First-principles data

Crystal & Space group & Case & Theory & Remark & Result \\
\hline
hydrogen interstitial in low-density a-InGaZnO$_4$ with a density of 4.75 g cm⁻³ & - & sample #1 (168 atoms), Fermi level at the CBM, relative to ½H$_2$ & HSE06 & a learned potential made the glass; not checked against measurements; includes a lasting rearrangement of the glass & ΔE$_f$ of OH adjacent to two trapped electrons at its lowest-energy site (q = -1) -0.36 eV \\
monoclinic HfO$_2$ & P2$_1$/c, No. 14 & interstitial Ru atom (Ru$_\text{i}$), M$_{tot}$ = 0 μ_B at q = 0, M$_{tot}$ = 1 μ_B at q = -1, metastable state at q = 0 & r2SCAN & one charge is never the lowest (negative U) & mass-weighted displacement ΔQ between charge states 0 and -1 4.43 amu^½ Å; maximum ionic displacement between the 0 and -1 charge states 0.54 Å \\
gas-phase DI channel e⁻ + SnFBr → 2e⁻ + SnBr⁺ + F & - & - & r2SCAN-D4//ωB97X-D3(BJ) & not checked against measurements & thermodynamic threshold energy at 0 K 12.23 eV \\
LaIrSi & P2$_1$3, No. 198 & DFT-r2SCAN optimised crystal structure & r2SCAN with spin–orbit coupling & - & ρ₀ × λ, isotropic constant electron mean free path 37.1 ×10⁻¹⁶ Ω m² \\
free-standing defect-free h-BN monolayer with one Ni adatom, at 2% biaxial tensile strain & - & - & r2SCAN+rVV10 & this method missed its lab check & adsorption energy at the most stable site, relative to the isolated atom (positive = bound) 0.80 eV; energy at the top of the pass-through barrier, relative to the atom far from the sheet 3.96 eV; most favorable site energy measured from bulk nickel 4.04 eV; transition-state energy for passing through the sheet, relative to bulk Ni 8.80 eV \\
loss of SiH$_3$ from gas-phase B(SiH$_3$)$_2$⁺ to form B(SiH$_3$)⁺ & - & - & ωB97M-V//ωB97X-D3(BJ) & not checked against measurements & dissociation energy (T = 0 K) 4.33 eV \\
CH$_3$* → CH$_2$* + H* on Mo(111) & - & - & rev-vdW-DF2 & this method missed its lab check & activation energy (E$_a$) relative to the adsorbed reactant state 0.70 eV \\
initially bare Pt(111), after adsorbing 15.0 Cl per nm² & - & removal of one surface atom as PtCl4(g), 0.80 nm² cell & r2SCAN+rVV10 & not checked against measurements; a rebuilt layer, which a real surface needn't reach; an upper bound & removal energy at the easiest site found, with any ligands taken from the surface 2.08 eV \\
atomic O adsorbed on bare C54-TiSi2(001) & - & at an adsorbate coverage of 0.64 per square nanometre & optB88-vdW & the thin slab distorts; the surface is metastable, as it has a lower form & closest bonding distance of adsorbate O to surface Ti 1.88 Å \\
reaction Si$_3$H$_8$* → SiH$_3$SiHSiH$_3$* + H* on Ru/Si-terminated CsCl-type RuSi(110) & - & - & harmonic transition-state theory on rev-vdW-DF2 & this method missed its lab check on barriers; an adsorbate has partly split; the surface itself rearranges; it probably has a faster way to split & log10 of the forward rate coefficient in s⁻¹ at 200 °C 5.5; log10 of the forward rate coefficient in s⁻¹ at 300 °C 6.7; log10 of the forward rate coefficient in s⁻¹ at 400 °C 7.5 \\
RhCl(CO)$_2$* + AlH$_2$* → Rh(CO)$_2$* + AlH$_2$Cl* step on the (110) surface of RhAl with mixed Al/Rh termination & - & - & harmonic transition-state theory on RPBE//rev-vdW-DF2 & the saddle is only one stage's, and another may be higher; DFT didn't follow the whole path; the saddle is mainly another motion than the bond's breaking & base-10 logarithm of the per-site forward rate constant in s⁻¹ at 200 °C and unit coverages 11.6; base-10 logarithm of the per-site forward rate constant in s⁻¹ at 300 °C and unit coverages 11.9; base-10 logarithm of the per-site forward rate constant in s⁻¹ at 400 °C and unit coverages 12.1; log10(k$_{rev}$/s⁻¹) at 300 °C, per site at unit coverages -2.8 \\
Sc-doped polar orthorhombic (Pca2_1) HfO$_2$ with Sc on 6.25% of cation sites, compensating vacancies on 1.56% and uncompensated vacancies on 1.56% of the O sites & - & no applied stress, one quasirandom Hf$_{30}$Sc$_2$O$_{62}$ supercell, lowest-energy route found for polarity inversion of 32 f.u., path unconstrained & HSE06 on r2SCAN+rVV10 geometries & not checked against measurements; a path that begins at a vacancy wasn't tried & activation barrier for ferroelectric switching 62.1 meV per formula unit \\
gaseous Ga(NEtMe)2⁺ & - & singlet, cation of: bis(ethylmethylamido)gallium & ωB97X-D3(BJ) & - & Ga–N interatomic distance (central atom to ligand) 1.750 Å; N–Ga–N angle 176 degrees \\
Pd$_3$Te$_2$ & Cmcm, No. 63 & crystal structure from r2SCAN, cell edges a, c, b in order of increasing length & PBEsol & - & G/A (ballistic) across (001) 0.658 ×10¹⁵ S/m²; G/A (ballistic) across (100) 0.624 ×10¹⁵ S/m²; G/A (ballistic) across (010) 0.407 ×10¹⁵ S/m²; G/A (ballistic) across (110) 0.608 ×10¹⁵ S/m²; G/A (ballistic) across (101) 0.638 ×10¹⁵ S/m²; G/A (ballistic) across (011) 0.625 ×10¹⁵ S/m² \\
interstitial C at the metastable form of the coincidence interface of C54 TiSi2(001) with N-terminated wurtzite AlN(000-1) & - & one solute in every 0.79 nm², 4:9 surface cells coincident, 0.1° twist, AlN lattice strained by 2.5% and 1.9%, axes ordered from a (shortest) to c (longest) & RPBE & the same calculation in r2SCAN missed its lab check; an idealized interface, with no sites tried inside the AlN; the clean interface may be only metastable; the fracture surfaces are metastable; the conductor would break within itself first; includes a transfer of charge that parted faces wouldn't have & change in Griffith work of interfacial separation per solute atom (Rice-Wang, negative if embrittling), solute on the AlN fracture surface -1.41 eV \\
a free-standing (0001) film of 6 cation layers cut from wurtzite (P63mc) AlN & - & 2×2 cell, with 2 × (F⁻ added on the positive face and H⁺ added on the negative face) per 33 Å² cell & PBEsol on r2SCAN+rVV10 geometries & not checked against measurements; includes the effect of the field from its faces' net charge & surface excess energy per unit area relative to the parent crystal and gaseous HF at 0 K, averaged over both sides 0.826 J m-2; formation energy from bulk wurtzite (P63mc) and free HF molecules at 0 K 143.2 meV per cation; formation energy per pair of surface charges from the clean film and HF (negative when energetically favoured) -5.794 eV \\